Computed values

Task: estimate the HSE06 on r2SCAN geometries result for an In atom (bonded to 6 O at 2.01 to 2.38 Å) in amorphous indium gallium oxide with an atomic In:Ga ratio of 3:1 (sample 5, generated by quenching, no defect introduced) (remark: such values missed their lab check, which had only other elements; a learned potential made the glass).
Answer: ¹¹⁵In quadrupole coupling C_Q (eQV_zz/h) -340 MHz

Task: estimate the r2SCAN+rVV10 result for Ca:HfO₂ in the antipolar Pbca phase, 6.25 cation% Ca, with compensating V_O on 3.12% of O sites (-2% biaxial strain relative to the polar phase's (111) plane, lowest-energy orientation for this phase, one Hf₃₀Ca₂O₆₂ SQS cell).
Answer: mean q_B(Ca) 1.59 e, mean q_B(Hf) 2.72 e and mean q_B(O) -1.36 e

Q: What does ωB97M-V/SMD//B3LYP-D4 give for the aqueous oxidation of the Si-Si bond of SiF3-SiH2CH3 (a cluster model of carbon-doped silicon) by HO2⁻ (explicit solvation by 3 extra waters, 1 molar etchant, oxidation in more than one elementary step) (remark: this method missed its lab check; the change with temperature is unreliable; another path, with a much lower barrier, may be taken instead)?
A: The largest free energy barrier at 80 °C measured from the reactants or any preceding minimum is 36.2 kJ/mol and the log10 of the reaction rate per bond in 1/s from the Eyring equation at 80 °C with 1 M etchant is 7.5.

Q: What does TASK give for an O vacancy near the interface of the (001) face of monoclinic ZrO₂ on amorphous SiO₂ (a-SiO₂ side, 4.6 Å from interface 2, site with 2 Si nearest neighbors) (remark: one site in one model; not converged with the cell's size; the same calculation in HSE06 missed its lab check)?
A: The thermodynamic transition level ε(+2/0) referenced to the valence band maximum of monoclinic ZrO₂ is 1.40 eV.

Task: estimate the result of a mean-field microkinetic model on r2SCAN+rVV10//rev-vdW-DF2 (worse than guessing on published processes) for the thermal ALD cycle W(C₆H₆)₂ / purge / H₂ / purge for W on W(110) (doses: 10 Pa for 2 s then 100 Pa for 10 s, with 5 s purges) (remark: this model missed its lab check; the model has no sink for the precursor's carbon, so any that stays limits growth; no growth of W, with solid WC favoured; that may be false, as this functional puts deposition too far uphill; the lack of growth may be false, as a ligand can't leave in the model).
Answer: net W GPC at 100 °C 0.00 atoms/nm²

Task: estimate the harmonic transition-state theory on rev-vdW-DF2 result for the reaction Ru(PhEt)(chd)* → Ru(chd)* + PhEt* on Ru(10-15) precovered with 5.9 NH per nm² (1.69 nm² cell, PhEt: ethylbenzene, chd: 1,3-cyclohexadiene) (remark: this method missed its lab check on clean surfaces' barriers; the layer rearranges into a higher form than its reference, and a lower one may exist; the search may have missed a lower arrangement of the layer; may be too fast, as any rise to the separated fragments isn't counted).
Answer: log10 of the unblocked reaction probability per gas-surface encounter at 300 °C (no blocking by the layer) 0.0

Q: What does r2SCAN+rVV10 give for the reaction O-SnMe(NMe2)2* + O3 → O-Sn(NMe2)2(OOOMe)* (oxidant's insertion; following O-H* + SnMe(NMe2)3 → O-SnMe(NMe2)2* + HNMe2; the grafted Sn is bonded to one O of the surface) on alpha-cristobalite SiO₂ (101) surface, single silanol coverage 4.9 /nm² (in-plane supercell area 1.63 nm²) (remark: a structure isn't fully relaxed; its electronic state is in doubt; the surface has already gained unpaired spins)?
A: The ZPE correction to the activation barrier, relative to the adsorbed state is -0.06 eV.

Q: What does optB88-vdW//rev-vdW-DF2 give for the reaction Ni(tmeda)Cl2* + Al(CH3)3* → Ni(tmeda)Cl* + Al(CH3)3Cl* on Al-terminated NiAl(100) (tmeda: tetramethylethylenediamine) (remark: this method puts whole depositions too far uphill; a bond is so stretched that an adsorbate may be little more than its pieces)?
A: The ΔE_rxn (species adsorbed separately) is -0.10 eV.

Task: estimate the r2SCAN+rVV10 result for a parallel bilayer of WSi2N4 in AbBcBbA BcCaCcB stacking (under a vertical pressure of 1 GPa, sites lettered from the bottom, anions in capitals) (remark: not checked against measurements).
Answer: Γ-point valence band edge referenced to the upper vacuum level -5.020 eV, wavefunction weight on layer 1 from the bottom at the valence band edge E_v 93 %, wavefunction weight on layer 2 from the bottom at the valence band edge E_v 7 %, CBM energy at the K point referenced to the top-surface vacuum level -2.951 eV, layer 1 contribution to the CBM (layers counted from the bottom) 0.00 % and layer 2 contribution to the CBM (layers counted from the bottom) 100 %

Task: estimate the PBEsol on HSE06 geometries result for a substitutional mercury impurity at the silicon site (Hg_Si) in beta-silicon nitride (space group P6₃/m) (-3 charge state, S = 1/2, symmetry close to Cs) (remark: this charge is never the stable one).
Answer: sum of Hg atomic spin populations 0.41 electrons, sum of N atomic spin populations 0.52 electrons and sum of Si atomic spin populations 0.07 electrons

Task: estimate the r2SCAN on r2SCAN+rVV10 geometries result for a surface N atom (bonded to H and Al, and to Si of the adsorbate; accepting an H bond from N; level with the adsorbate-free surface's top heavy atom) beside the adsorbed product of the step N-H* + SiCl4 → N-SiCl3* + HCl on AlN(10-10) slab with each top Al terminated by a single NH₂ and each top N by a single H (surface coverage 1.08 nm⁻²) (remark: the product may have lower forms).
Answer: net Bader charge of the nitrogen atom in the ground state -1.96 e and Bader charge on N in the core-hole state, including the charge of the hole -1.57 e

Task: estimate the transition-state theory with Eckart tunneling on r2SCAN-D4//ωB97X-D3(BJ) result for the gas-phase abstraction Ta((CH3)3CN)(N(CH3)2)3 + OH → Ta(CH3C(CH2)(CH3)N)(N(CH3)2)3 + H2O (remark: not checked against measurements; overstated, as the saddle lies below the reactants; the pair may be trapped as a complex).
Answer: log10 k at 100 °C (high-pressure limit, k in cm³ molecule⁻¹ s⁻¹) -9.3, log10 k at 200 °C (high-pressure limit, k in cm³ molecule⁻¹ s⁻¹) -9.6, log10 k at 300 °C (high-pressure limit, k in cm³ molecule⁻¹ s⁻¹) -10.0 and log10 k at 400 °C (high-pressure limit, k in cm³ molecule⁻¹ s⁻¹) -10.4

Task: estimate the RPBE on rescaled r2SCAN geometries result for an isolated 1.68 nm thick (10-10) slab of palladium silicide (Pd₂Si) (space group P-62m) (21-atomic-layer slab, Pd-terminated on both sides, unrelaxed spacing of 0.34 Å to the subsurface Si layer) (remark: not checked against measurements).
Answer: energy ΔE above the bulk crystalline phase (T = 0 K) 0.126 eV per atom and effective surface energy γ_eff at 0 K (excess energy per nominal area) 1.17 J/m2

Q: What does DD-r2SCAN give for a vacancy of S in zinc-blende ZnS (space group F-43m) (net spin 1 μB at charge +1 and 0 μB at charge 0) (remark: one charge is never the lowest (negative U); such values missed their lab check)?
A: The vertical emission energy for radiative electron capture at charge state +1 is 1.09 eV, the vertical photoionisation energy for electron release from charge state 0 is 3.76 eV, the vertical optical emission energy, defect to valence band, charge 0 before capture is 0.17 eV and the E_opt (vertical), hole photoionization to the valence band from charge +1 is 2.85 eV.

Q: What does r2SCAN give for Mn replacing Si at the Σ = 9 (221)[1-10] symmetrical tilt grain boundary in C1 (fluorite) CoSi₂ (solute concentration per unit boundary area: 0.79 nm⁻²) (remark: not checked against measurements)?
A: The E_seg (best site, relative to the matching site in bulk CoSi₂, negative if bound) is -0.77 eV.

Q: What does r2SCAN+rVV10 give for S-substituted polar orthorhombic ZrO₂ (Pca2_1) with S on 1.56% of the anion sites (fully relaxed Zr₃₂O₆₃S supercell)?
A: The tr(ε^S)/3 (static, relative) is 25.5, the ε_11^S (static, a = long axis) is 22.0, the κ along b (static, fixed strain) is 27.4 and the ε_cc(0) at fixed strain, c being the polar axis is 27.0.